Crystal & Symmetry & Method & Result \\
\hline
tetragonal Sc$_3$BC$_3$ & P4/mmm & r²SCAN & ρ 3.50 g cm⁻³; signed distance to the hull of all other phases (positive above) -5 meV per atom; energy of cohesion 6.55 eV atom⁻¹; density of states at the Fermi level 0.28 per eV per atom \\
monoclinic Na$_2$Re$_3$Se$_6$ & C2/c & r2SCAN+rVV10 & ρ 7.30 g cm⁻³; signed distance to the hull of all other phases (positive above) -51 meV per atom; energy of cohesion 4.57 eV atom⁻¹ \\
cubic PtZnSn & F-43m & r²SCAN & ρ 10.75 g cm⁻³; signed distance to the hull of all other phases (positive above) 8 meV per atom; energy of cohesion 3.96 eV atom⁻¹; density of states at the Fermi level 0.36 per eV per atom \\
Ru2FeSn & Fm-3m & r2SCAN+rVV10 & ρ 10.68 g cm⁻³; signed distance to the hull of all other phases (positive above) -44 meV per atom; energy of cohesion 5.57 eV atom⁻¹; density of states at the Fermi level 0.46 per eV per atom \\
orthorhombic KTiTaO$_5$ & Pnma & r²SCAN & ρ 5.13 g cm⁻³; signed distance to the hull of all other phases (positive above) 20 meV per atom; energy of cohesion 6.52 eV atom⁻¹ \\
HoRh2Ge2 & I4/mmm & r²SCAN & ρ 9.95 g cm⁻³; signed distance to the hull of all other phases (positive above) -19 meV per atom; density of states at the Fermi level 0.47 per eV per atom \\
trigonal Bi$_4$GeS$_7$ & P-3m1 & r2SCAN+rVV10 & ρ 6.26 g cm⁻³; signed distance to the hull of all other phases (positive above) 55 meV per atom; energy of cohesion 3.36 eV atom⁻¹ \\
rhombohedral Na$_3$GdI$_3$Br$_3$ & R3 & r2SCAN+rVV10 & ρ 4.13 g cm⁻³; signed distance to the hull of all other phases (positive above) 32 meV per atom; energy of cohesion 3.35 eV atom⁻¹ \\
Co7Pt6 & R-3m & r²SCAN & ρ 15.48 g cm⁻³; signed distance to the hull of all other phases (positive above) 40 meV per atom; energy of cohesion 5.26 eV atom⁻¹; density of states at the Fermi level 0.74 per eV per atom \\
triclinic SrNiHf7O16 & P1 & r²SCAN & ρ 8.83 g cm⁻³; signed distance to the hull of all other phases (positive above) 81 meV per atom; energy of cohesion 7.34 eV atom⁻¹ \\
monoclinic Bi$_{16}$MgNi$_7$O$_{48}$ & C2/m & r2SCAN+U & ρ 8.31 g cm⁻³; signed distance to the hull of all other phases (positive above) 12 meV per atom; density of states at the Fermi level 0.02 per eV per atom \\
tetragonal V$_4$SiSb$_2$ & I4/mcm & r²SCAN & ρ 6.66 g cm⁻³; signed distance to the hull of all other phases (positive above) 8 meV per atom; energy of cohesion 4.46 eV atom⁻¹; density of states at the Fermi level 0.63 per eV per atom \\